| crystal | space group | system | method | remark | result |
|---|---|---|---|---|---|
| SnSi5Ge6 | P3m1 | - | PET-OMat-S (machine-learned potential) | - | wavenumber of the lowest-lying optical phonon at the Brillouin zone centre (negative if imaginary) 38.63 cm⁻¹ |
| ordered AgAuS0.5Se0.5 | Amm2 | - | SevenNet-0 (machine-learned potential) | - | wavenumber of the lowest-lying optical phonon at the Brillouin zone centre (negative if imaginary) 26.40 cm⁻¹ |
| KPbCl3 | Pm-3m | - | DFT-LDA | - | wavenumber of the lowest-lying optical phonon at the Brillouin zone centre (negative if imaginary) -78.82 cm⁻¹ |
| Sr2InMnO5F | Pmmm | - | GGA-PBEsol | not the ground state | wavenumber of the lowest-lying optical phonon at the Brillouin zone centre (negative if imaginary) -231.3 cm⁻¹ |
| GeSi2 | Imma | - | GFN1-xTB (tight binding) | - | wavenumber of the lowest-lying optical phonon at the Brillouin zone centre (negative if imaginary) 87.42 cm⁻¹ |
| WNi | R-3m | - | SevenNet-l3i5 (machine-learned potential) | - | wavenumber of the lowest-lying optical phonon at the Brillouin zone centre (negative if imaginary) 74.11 cm⁻¹ |
| Fe3NiO4 | Pmmm | - | PET-OMat-S (machine-learned potential) | - | wavenumber of the lowest-lying optical phonon at the Brillouin zone centre (negative if imaginary) 150.8 cm⁻¹ |
| Mg4CdZnAs4 | Pm | - | GGA-PBEsol | - | wavenumber of the lowest-lying optical phonon at the Brillouin zone centre (negative if imaginary) 37.63 cm⁻¹ |
| PbZrO3 | P4mm | - | PET-OMAD-S (machine-learned potential) | - | wavenumber of the lowest-lying optical phonon at the Brillouin zone centre (negative if imaginary) -58.85 cm⁻¹ |
| 2H-WS2 | P63/mmc | -2.25% uniaxial strain parallel to [11-20] | rVV10 | - | wavenumber of the lowest-lying optical phonon at the Brillouin zone centre (negative if imaginary) 25.01 cm⁻¹ |
| PtGe | P63mc | - | rev-vdW-DF2 | - | wavenumber of the lowest-lying optical phonon at the Brillouin zone centre (negative if imaginary) 37.06 cm⁻¹ |
| CoO | P42/mmc | - | PET-OMat-S (machine-learned potential) | doubtful: it relaxed to a cell whose proportions differ from the given one's by over 8% | wavenumber of the lowest-lying optical phonon at the Brillouin zone centre (negative if imaginary) 140.1 cm⁻¹ |
| Sr4WFe3O12 | P4/mmm | - | MACE-MPA-0 (machine-learned potential) | - | wavenumber of the lowest-lying optical phonon at the Brillouin zone centre (negative if imaginary) -135.7 cm⁻¹ |
| ordered Mg0.5Cd0.5S0.5Se0.5 | Pmm2 | -3% biaxial strain parallel to (001) | GGA-PBEsol | - | wavenumber of the lowest-lying optical phonon at the Brillouin zone centre (negative if imaginary) 56.24 cm⁻¹; ⟨ε∞⟩ 5.532 |
| Na3Cl2Br | I4/mmm | +3% biaxial strain parallel to (110) | PW91 | - | wavenumber of the lowest-lying optical phonon at the Brillouin zone centre (negative if imaginary) 56.80 cm⁻¹ |
| ordered Sn0.5Si0.5C | P-4m2 | using the GeSiC2 cell parameters | GGA-PBEsol | - | wavenumber of the lowest-lying optical phonon at the Brillouin zone centre (negative if imaginary) 230.3 cm⁻¹; ⟨ε∞⟩ 7.865; orientationally averaged refractive index in the long-wavelength limit 2.804; double refraction (ne − no) 0.035 |
| Ca2LaRuO6 | R-3 | - | MACE-MPA-0 (machine-learned potential) | not the ground state | wavenumber of the lowest-lying optical phonon at the Brillouin zone centre (negative if imaginary) 120.1 cm⁻¹ |
| Zn3S2Te | P3m1 | - | GGA-PBEsol | - | wavenumber of the lowest-lying optical phonon at the Brillouin zone centre (negative if imaginary) 47.35 cm⁻¹ |
| TlInS2-II | - | shear strain of +6.75% between the [0001] and [11-20] directions | DFT-LDA | - | wavenumber of the lowest-lying optical phonon at the Brillouin zone centre (negative if imaginary) 27.41 cm⁻¹ |
| Sr2HfPbO6 | Fm-3m | - | GGA-PBE | - | wavenumber of the lowest-lying optical phonon at the Brillouin zone centre (negative if imaginary) -181.5 cm⁻¹; ⟨ε∞⟩ 4.772; orientationally averaged refractive index in the long-wavelength limit 2.184; double refraction (ne − no) 0.000 |
| 2H-Si0.5Ge0.5 | - | under uniaxial strain of +2.4% in the [11-20] direction, other dimensions fixed | PET-OMAD-S (machine-learned potential) | - | wavenumber of the lowest-lying optical phonon at the Brillouin zone centre (negative if imaginary) 69.49 cm⁻¹ |
| ordered Ba0.5Sr0.5TiS3 | P-6m2 | - | MACE-MPA-0 (machine-learned potential) | - | wavenumber of the lowest-lying optical phonon at the Brillouin zone centre (negative if imaginary) -91.82 cm⁻¹ |
| YAgOTe | P3m1 | - | MACE-MPA-0 (machine-learned potential) | doubtful: it relaxed to a cell whose proportions differ from the given one's by over 8% | wavenumber of the lowest-lying optical phonon at the Brillouin zone centre (negative if imaginary) 41.73 cm⁻¹ |
| MoSSe | P-6m2 | - | SevenNet-0+D3(BJ) (machine-learned potential) | - | wavenumber of the lowest-lying optical phonon at the Brillouin zone centre (negative if imaginary) 20.20 cm⁻¹ |